At the r²SCAN level, La_i in amorphous LaAlO3 (charge state +3, averaged over cells) (remark: not checked against measurements; a learned potential made the glass) shows a barrier for 10 Å migration out of its deepest site of 4.09 eV.

At the r²SCAN level, Ir_i in amorphous HfO2 (charge state +1, averaged over cells) (remark: not checked against measurements; a learned potential made the glass; a lower path may be missing) shows a barrier for 10 Å migration out of its deepest site of 3.87 eV.

According to DD-PBE0 on r2SCAN geometries, a single Li interstitial in densified amorphous SiO2 (charge state +1, averaged over cells) (remark: not checked against measurements; the glass is a bond-switching model) has a barrier for 10 Å migration out of its deepest site of 0.80 eV.

At the HSE06 on r2SCAN geometries level, an extra Ru atom in amorphous ZrO2 (charge 0, mean over cells) (remark: not checked against measurements; a learned potential made the glass; an electronic state is unsure) shows a barrier for 10 Å migration out of its deepest site of 2.53 eV.

According to r2SCAN+rVV10 on r2SCAN geometries, one Ga interstitial in FSG (SiOF) with 7% F (charge state +1, averaged over cells) (remark: not checked against measurements; the glass is a bond-switching model; a lower path may be missing) has a barrier for 10 Å migration out of its deepest site of 0.79 eV.

At the r2SCAN+rVV10 on r2SCAN geometries level, an isolated Li atom dissolved in a-SiO2 (OH:Si = 1:6) (charge state +1, averaged over cells) (remark: not checked against measurements; the glass is a bond-switching model) shows a barrier for 10 Å migration out of its deepest site of 0.79 eV.

At the r²SCAN level, one Zn interstitial in FSG (SiOF) with 7% F (charge state 0, averaged over cells) (remark: not checked against measurements; the glass is a bond-switching model) shows a barrier for 10 Å migration out of its deepest site of 1.07 eV.

According to HSE06 on r2SCAN geometries, an extra Na atom in amorphous Ta3N5 (charge +1, mean over cells) (remark: not checked against measurements; a learned potential made the glass) has a barrier for 10 Å migration out of its deepest site of 3.92 eV.

According to HSE06 on r2SCAN geometries, an interstitial Rb solute atom in hydrogenated amorphous silicon carbonitride SiCN:H (39% H) (charge state +1, averaged over cells) (remark: not checked against measurements; the glass is a bond-switching model) has a barrier for 10 Å migration out of its deepest site of 0.81 eV.

According to r2SCAN+rVV10 on r2SCAN geometries, Y_i in amorphous Al2O3 (charge state +3, averaged over cells) (remark: not checked against measurements; a learned potential made the glass; a lower path may be missing) has a barrier for 10 Å migration out of its deepest site of 4.98 eV.

At the HSE06 on r2SCAN geometries level, interstitial Ca in a-SiN:H with 20 at.% H (charge state 0, averaged over cells) (remark: not checked against measurements; the glass is a bond-switching model; the guest binds to a flaw of the glass in some cells; a lower path may be missing) shows a barrier for 10 Å migration out of its deepest site of 2.50 eV.

At the r²SCAN level, Al_i in amorphous Na2Si2O5 (charge state +3, averaged over cells) (remark: not checked against measurements; a learned potential made the glass; a lower path may be missing) shows a barrier for 10 Å migration out of its deepest site of 3.81 eV.

At the HSE06 on r2SCAN geometries level, an extra Sb atom in porous OSG (SiCOH) with CH3:Si = 2:3 (charge state 0, averaged over cells) (remark: not checked against measurements; the glass is a bond-switching model; charge or spin leaves the guest in some cells; a saddle is unconfirmed) shows a barrier for 10 Å migration out of its deepest site of 2.32 eV.

According to HSE06 on r2SCAN geometries, Ni interstitial in carbon-doped oxide (SiCOH) with CH3:Si = 2:3 (charge state 0, averaged over cells) (remark: not checked against measurements; the glass is a bond-switching model; a saddle is unconfirmed) has a barrier for 10 Å migration out of its deepest site of 1.28 eV.

According to r²SCAN, Li_i in amorphous ZrSiO4 (charge state +1, averaged over cells) (remark: not checked against measurements; a learned potential made the glass) has a barrier for 10 Å migration out of its deepest site of 1.05 eV.

According to PBEsol on r2SCAN geometries, one Na interstitial in FSG (SiOF) with 7% F (charge state +1, averaged over cells) (remark: not checked against measurements; the glass is a bond-switching model) has a barrier for 10 Å migration out of its deepest site of 0.43 eV.

At the DD-PBE0 on r2SCAN geometries level, interstitial K in a-SiN:H with 20 at.% H (charge state +1, averaged over cells) (remark: not checked against measurements; the glass is a bond-switching model; the guest binds to a flaw of the glass in some cells) shows a barrier for 10 Å migration out of its deepest site of 1.92 eV.

At the r²SCAN level, Mo_i in amorphous Si2N2O (charge state +1, averaged over cells) (remark: not checked against measurements; a learned potential made the glass; the guest binds to a flaw of the glass in some cells; an electronic state is unsure) shows a barrier for 10 Å migration out of its deepest site of 3.33 eV.

At the HSE06 on r2SCAN geometries level, Ge_i in amorphous InGaZnO4 (charge state +4, averaged over cells) (remark: not checked against measurements; a learned potential made the glass; a saddle is unconfirmed; a lower path may be missing) shows a barrier for 10 Å migration out of its deepest site of 5.35 eV.

According to DD-PBE0 on r2SCAN geometries, magnesium interstitial in amorphous SiBCN with 8% hydrogen (charge state 0, averaged over cells) (remark: not checked against measurements; the glass is a bond-switching model; the guest binds to a flaw of the glass in some cells) has a barrier for 10 Å migration out of its deepest site of 3.19 eV.

At the HSE06 on r2SCAN geometries level, Na_i in amorphous Nb2O5 (charge state +1, averaged over cells) (remark: not checked against measurements; a learned potential made the glass) shows a barrier for 10 Å migration out of its deepest site of 1.35 eV.

At the r²SCAN level, one Ru interstitial in hydrogenated amorphous silicon carbide, a-SiC:H, at 42% H (charge state 0, averaged over cells) (remark: not checked against measurements; the glass is a bond-switching model) shows a barrier for 10 Å migration out of its deepest site of 3.84 eV.

According to PBEsol on r2SCAN geometries, Mg_i in amorphous SiO2 (charge state +2, averaged over cells) (remark: not checked against measurements; a learned potential made the glass) has a barrier for 10 Å migration out of its deepest site of 1.23 eV.

According to HSE06 on r2SCAN geometries, one Mo interstitial in FSG (SiOF) with 7% F (charge state 0, averaged over cells) (remark: not checked against measurements; the glass is a bond-switching model; a saddle is unconfirmed) has a barrier for 10 Å migration out of its deepest site of 2.41 eV.